Simulation summary

crystal, space group, theory, volume [Å³ per atom]
VGe, Pnma, r2SCAN, 15.9